Computed values

At the LAK on r2SCAN geometries level, an In atom (bonded to 6 O; 3.90 Å from the defect) at an O vacancy (charge 0; the missing O was bonded to 2 In and 1 Zn; nearest metals In at 1.7 Å, In at 2.0 Å, Zn at 2.6 Å, Ga at 3.4 Å and Ga at 3.7 Å) in amorphous InGaZnO4 (remark: such values missed their lab check, which had only other elements; a learned potential made the glass) shows an indium-115 quadrupolar coupling C_Q of 175 MHz.